Computed values

At the LDA level, MnCo2Ga3 [P4/mmm] (-3.6% biaxial strain in the (110) plane) shows a magnetic moment of 0.38 μB per atom.